At the r²SCAN + T-matrix and Boltzmann transport level, nickel on the carbon site (Ni_{C}) in 4H-silicon carbide (4H phase, k-type C position, uncharged, defect conc. 1E20/cm3) (remark: this method missed its lab check) shows an avg. phonon-defect relaxation rate 1/τ_def (f = 2 THz) of 2.9 ns⁻¹, an avg. phonon-defect relaxation rate 1/τ_def (f = 3 THz) of 27 ns⁻¹, an avg. phonon-defect relaxation rate 1/τ_def (f = 4 THz) of 400 ns⁻¹, an avg. phonon-defect relaxation rate 1/τ_def (f = 6 THz) of 290 ns⁻¹, an avg. phonon-defect relaxation rate 1/τ_def (f = 8 THz) of 170 ns⁻¹ and an avg. phonon-defect relaxation rate 1/τ_def (f = 12 THz) of 150 ns⁻¹.
At the r²SCAN + T-matrix and Boltzmann transport level, nitrogen on the oxygen site (N_{O}) in β-gallia in C2/m (O site (CN = 3, 2 tetrahedral Ga neighbors), Q = +1, N off-site after relaxation, w/o free-carrier scattering, defect conc. 1E20/cm3) (remark: this method missed its lab check on dopants that give free carriers; the defect's scattering is probably a little low) shows an avg. phonon-defect relaxation rate 1/τ_def (f = 1.5 THz) of 0.81 ns⁻¹, an avg. phonon-defect relaxation rate 1/τ_def (f = 2 THz) of 3.9 ns⁻¹, an avg. phonon-defect relaxation rate 1/τ_def (f = 3 THz) of 15 ns⁻¹, an avg. phonon-defect relaxation rate 1/τ_def (f = 4 THz) of 63 ns⁻¹ and an avg. phonon-defect relaxation rate 1/τ_def (f = 6 THz) of 79 ns⁻¹.
At the HSE06 (partly with r²SCAN force constants) + T-matrix and Boltzmann transport level, the zinc interstitial (Zn_{i}) in diamond (carbon) (q = -1, 1 unpaired spin, defect density 1e20 cm⁻³, without phonon-carrier scattering) (remark: the same calculation in r2SCAN missed its lab check on dopants that give free carriers; leaves out scattering by the defect's spin or reorientation; from a small supercell, whose images affect the defect strongly) shows an avg. phonon-defect relaxation rate 1/τ_def (f = 4 THz) of 2.6 ns⁻¹, an avg. phonon-defect relaxation rate 1/τ_def (f = 6 THz) of 58 ns⁻¹, an avg. phonon-defect relaxation rate 1/τ_def (f = 8 THz) of 590 ns⁻¹, an avg. phonon-defect relaxation rate 1/τ_def (f = 12 THz) of 100 ns⁻¹, an avg. phonon-defect relaxation rate 1/τ_def (f = 16 THz) of 170 ns⁻¹ and an avg. phonon-defect relaxation rate 1/τ_def (f = 24 THz) of 160 ns⁻¹.
At the r²SCAN + T-matrix and Boltzmann transport level, As on Ga's site in ZnInGaO4 in R3m (ordered model, neutral, 1e20 defects/cm³) (remark: this method missed its lab check; the real, disordered material conducts heat much less well; rough, as an atom is too loosely held to be harmonic) shows an avg. phonon-defect relaxation rate 1/τ_def (f = 0.5 THz) of 0.078 ns⁻¹, an avg. phonon-defect relaxation rate 1/τ_def (f = 1 THz) of 1.9 ns⁻¹, an avg. phonon-defect relaxation rate 1/τ_def (f = 1.5 THz) of 33 ns⁻¹, an avg. phonon-defect relaxation rate 1/τ_def (f = 2 THz) of 160 ns⁻¹, an avg. phonon-defect relaxation rate 1/τ_def (f = 3 THz) of 68 ns⁻¹ and an avg. phonon-defect relaxation rate 1/τ_def (f = 4 THz) of 59 ns⁻¹.